First-principles data

Compound & Case & Functional & Remark & E(Al in the given layer) − E(Al at the film center) [eV per Al] \\
\hline
polar o-phase (Pca21) HfO$_2$ (001) film with 6 layers of metal ions and vacuum on both sides & polar axis c, 1×2 cell, with 2 × (OH⁻ added on the positive face and H⁺ added on the negative face), doped with 1 Al for Hf and 1 F for O per 52 Å² cell, dopants in the outermost cation layer at the polarization's negative face & r²SCAN on r²SCAN+rVV10 geometries & the same calculation in r2SCAN+rVV10 missed its lab check & -1.577 \\
polar o-phase (Pca21) ZrO$_2$ (001) film with 6 layers of metal ions and vacuum on both sides & polar axis c, 1×2 cell, with 2 × (OH⁻ added on the positive face and H⁺ added on the negative face), doped with 1 Al for Zr and 1 interstitial H per 53 Å² cell, dopants in the outermost cation layer at the polarization's positive face & one-shot HSE06 on r²SCAN+rVV10 orbitals and geometries & the same calculation in r2SCAN+rVV10 missed its lab check & -1.352 \\